Calculated properties

O at the fcc Ir Σ9 (221)[1-10] symmetric tilt GB, one solute per 0.89 nm² of GB, occupying the most loosely packed Ir site; r²SCAN (remark: this method missed its lab check; the solute relaxes over 1 Å off that site); segregation energy from a substitutional site in bulk Ir (negative if bound): -0.85 eV